First-principles data

the reaction HCOOH* → HCO* + OH* on Ru(10-15) precovered with 8.9 CO per nm², 1.35 nm² cell / RPBE//rev-vdW-DF2 (remark: the layer rearranges into a higher form than its reference, and a lower one may exist; the barrier may be too high, as the path starts above the reactants' lowest state; the search may have missed a lower arrangement of the layer) / reverse activation barrier from the separately adsorbed products: 1.18 eV